DFT results

Within DFT (r2SCAN), interstitial In in amorphous Si4O5N2 (net charge +2, mean of per-cell minimum-energy sites) (remark: this method missed its lab check; a learned potential made the glass) is found to have a distance from In to its nearest atom of 2.15 Å.

an extra In atom in amorphous Al3O3N (charge +2, mean over cells' lowest sites) was studied in DFT (r2SCAN) (remark: this method missed its lab check; a learned potential made the glass), where its distance from In to its nearest atom equals 2.15 Å.

Within DFT (r2SCAN), In substituting for Si at the C-core basal-plane 90° Shockley partial in silicon carbide (SiC) (P63mc, #186) (4H polytype, Burgers vector 1/3⟨1-100⟩, line along ⟨11-20⟩, glide plane (0001), core structure: glide set, with the double-period reconstruction, one defect per 12.3 Å of line) is found to have a distance from In to its nearest atom (at the core, charge -1) of 2.15 Å, a Löwdin charge of In (at the core, charge -1) of 0.69 e, a distance of its best site from the core's centre (charge -1) of 3.5 Å and an excess Voronoi volume of its best site in the clean core (charge -1) of 6.5 %.

Substitutional In on the Cu site at the 1/2⟨110⟩ 60° dislocation in copper (Cu) (Fm-3m, #225) (Burgers vector b = 1/2⟨110⟩, ξ = ⟨110⟩, glide on (111), linear defect density of 1 per 7.6 Å) was studied in DFT (PBEsol), where its distance from In to its nearest atom (at the core) equals 2.56 Å, its Löwdin charge of In (at the core) equals -1.44 e, its distance of its best site from the core's centre equals 3.5 Å and its excess Voronoi volume of its best site in the clean core equals 5.9 %.